Calculated properties

Formula, Symmetry, System, Method, Remark, Result
Cu2SiTe4, P-42m, "Al_Cu center, sublattice concentration 1/8", HSE, "doubtful: the cells may differ in a second way, such as a distortion that only some of them made, so their differences needn't come from the stated change", ΔE_sub -1.79 eV
Ag2SiS3, Cmc21, -, LDA, without LO-TO splitting, highest Γ-point phonon frequency 568 cm-1
FeCoHfSi2, I-4m2, "(100) facet, t_film = 3.8 Å", GGA-PBEsol, -, total magnetic moment per atom 0.28 μ_B/atom
In5Ga3Te2Se4S2, Pm, -, r²SCANh, -, computed Eg 1.50 eV
Sc2HfIn3, P4/mmm, -, r²SCAN, -, atomic volume 21.9 Å3/atom
hexagonal InGaO3, P63/mmc, "Ta_Ga center, sublattice concentration 1/6", r²SCAN+rVV10, "doubtful: the moment doesn't fit the electron count, so bands are partly filled on this k-mesh", cell spin magnetic moment 0.565 Bohr magnetons; maximum local spin moment 0.169 Bohr magnetons
In3BiTe4, Pmmn, "Zn_In center (site 2 of 2), sublattice concentration 1/12", GGA-PBEsol, -, ΔE_sub 0.34 eV
Nb2Co3Ir3, Fmmm, -, GGA-PBEsol, -, atomic volume 13.2 Å3/atom
Ca3Pd2Ga3Ge, P-62m, "(10-10) facet, t_film = 6.3 Å", LDA, -, density of electronic states g(E) within roughly 0.2 eV on either side of the Fermi level 0.327 states/eV per atom
SrNbIr, P4/nmm, "W_Nb center, sublattice concentration 1/8", PET-OMat-S (machine-learned potential), -, ΔE_sub 0.87 eV
CdHgZn2Se4, Pmm2, "neutral Zn vacancy, 32-atom cell, from the pure elements", HSE, doubtful: it includes the strain energy of another functional's geometry, E_form 4.23 eV
InGa5P4As2, C222, "Sn substituting for Ga (site 1 of 3), 1 in 10", r²SCAN, -, cell parameter a 5.687 Å; b-axis length 16.80 Å; unit-cell parameter c 5.669 Å; mean dopant-site bond length (CN = 4) 2.609 Å; change in cell volume per atom 2.941 %
SrBi2O6, P63/mcm, "neutral Bi vacancy, 36-atom cell, from the pure elements", r²SCAN+D3(BJ)-ATM, -, E_form 10.82 eV
ScPd3Au3, R-3, "(0001) surface, 9.3 Å film", GGA-PBEsol, -, density of electronic states g(E) within roughly 0.2 eV on either side of the Fermi level 0.449 states/eV per atom
Ca2RhAl3, P63/mmc, "(10-10) facet, t_film = 14.4 Å", GGA-PBEsol, -, density of electronic states g(E) within roughly 0.2 eV on either side of the Fermi level 0.581 states/eV per atom
cubic La2O3, -, "W_La center (site 1 of 2), sublattice concentration 1/16", r²SCAN, "doubtful: differences from other cells or methods may come from unequal k-meshes, smearings or other settings", maximum local spin moment 1.728 Bohr magnetons
La2ZnAg7, Amm2, -, r²SCAN, -, atomic volume 22.3 Å3/atom
ScTi2Fe3, P4/mmm, -, MACE-MPA-0 (machine-learned potential), without LO-TO splitting, highest Γ-point phonon frequency 314 cm-1
Li2HgBr4, P-42m, "In_Hg center, sublattice concentration 1/4", PET-OMat-S (machine-learned potential), -, ΔE_sub -0.45 eV
BaTeSeS, Pmm2, -, r²SCAN-L, doubtful: it includes the strain energy of another functional's geometry, mixing energy relative to BaTeSe2 and BaTeS2 in the P4mm structure 13.54 meV per atom
La2Zn3Al6, P31m, "Zr_La center, sublattice concentration 1/6", r²SCAN, -, ΔE_sub 1.37 eV
La8AsP2NS3, C2/m, -, r²SCAN, -, atomic volume 27.7 Å3/atom
Hf2InB2, Cmmm, -, HSE, doubtful: it includes the strain energy of another functional's geometry, heat of formation -0.66 eV per atom
TaRuSi, Pnma, -, PET-MAD-S 1.6 (machine-learned potential), -, lowest zone-centre optic mode frequency (negative when imaginary) 82.68 cm-1
ErHCl, R-3m, "2D sheet, 1 monolayer", HSE06+D3(BJ), doubtful, WF 3.02 eV
Pt3SSe3Te2, Cm, "(010) facet, t_film = 5.8 Å", GGA-PBEsol, doubtful: the cell's symmetry or starting geometry may have kept it from a lower structure, film thickness (nucleus to nucleus) 4.387 Å
Sc3CoIn2, P4/mmm, "neutral V_Co center, supercell size: 24 atoms", HSE, doubtful, cell spin magnetic moment 0.373 Bohr magnetons
AgSn4, Ccce, -, SOGGA, doubtful: it relaxed to a cell whose proportions differ from the given one's by over 8%, atomic volume 24.5 Å3/atom
La2Rh2In, P4/mbm, "Y_La center, sublattice concentration 1/12", HSE, -, density of electronic states g(E) within roughly 0.4 eV on either side of the Fermi level 0.494 states/eV per atom
Cs3ReO5, Cmcm, "S substituting for O (site 3 of 3), 1 in 20", GGA-PBEsol, doubtful: the cell isn't fully relaxed, computed widest gap in the density of states around EF 1.941 eV; computed energy of the lowest unoccupied state relative to the highest occupied state 1.941 eV
CoN2O2I, Pnma, "S_N center (site 1 of 2), sublattice concentration 1/16", GAM, -, cell spin magnetic moment 1.002 Bohr magnetons; maximum local spin moment 0.401 Bohr magnetons
GaBNP, -, "neutral Ga-on-B antisite in a sheet, 32-atom cell", r²SCAN, -, VBM depth below vacuum 5.42 eV